formula  space group  system  functional  result  expt.
Al₂PS  P4/mmm  spin-orbit: if heavy  phonons alone in r²SCAN, at 300 K  electron-phonon resistivity ρ_e-ph at T = 300 K 8.98 uOhm cm; electron λ_mfp (300 K, r2SCAN, any SOC correction applied) 15.5 nm  -
Be3Fe2Si6O18  P6/mcc  -  r²SCAN+U  bulk modulus K 177 GPa  -
TaW₂As₃  P6̄m2  -  r²SCAN, intrinsic part, bands filled at 300 K  σ_SH (r2SCAN) 83 ħ/e S/cm; collinear spin Hall conductivity from r2SCAN with spins parallel to the spin current 22 ħ/e S/cm  -
CoNiSi  C2/m  -  r²SCAN  shear modulus 71 GPa; modulus of elasticity in tension 191 GPa  -
Sc₄ON₃  Pm3̄m  -  r²SCAN  density ρ 4.40 g/cm³; decomposition energy ΔE_d (compound minus competing phases) 12 meV atom⁻¹; E_coh per atom 6.66 eV atom⁻¹; density of states at the Fermi energy 0.16 per eV per atom  -
LiCaFeAs₂  Cccm  -  r²SCAN  bulk modulus K 46 GPa  -
Y3O  R-3c  -  r²SCAN  mean atomic volume 23 Å³/atom  -
SrCN2  Pnnm  -  an optimally tuned hybrid (PBE-based)  optimally tuned α_SR 37.5 %; spread Ω of the Wannier function used in the optimal tuning 2.98 Å²  -
Cr₂MoO₆  P4₂/mnm  -  r²SCAN+U  wavenumber of the softest optical phonon 105 cm⁻¹  -
Li₄Au₂InSn  I4̄2d  -  r²SCAN  ΔH_f -0.5 eV atom⁻¹  -
infinite-layer LaNiO₂  -  -  r²SCAN  spectrally averaged (400–700 nm) volume-normalised absorption of a small nanosphere in water 9.8 μm² per μm³  -
Ba₄LaO₅  I4  -  r²SCAN  product λ⟨ω²⟩ of EPC constant and mean square phonon frequency in r2SCAN, with any SOC correction 199 meV²; Allen-Dynes logarithmic average frequency ω_ln (r2SCAN, any SOC correction included) 19.4 meV  -
hafnium(III) nitride  P6₃/mmc  (101̄2)-oriented surface  r²SCAN  vacuum work function 3.6 eV  HfN (Fm-3m): work function = 3.7 eV
Co₃Ni₂Pt₃Cu  C2  (001)-oriented surface  r²SCAN  γ_surf 1.8 J m⁻²  -
Sr₅Cu₂O₈  I4/mmm  -  phonons at Γ and the response to a field (r²SCAN+U)  total (electronic + ionic) dielectric constant passed to AMSET 13.9; ħω_po 44 meV  -
Re₈CuSi₅  P4/mmm  -  r²SCAN  net spin moment 0.0 μB/atom  -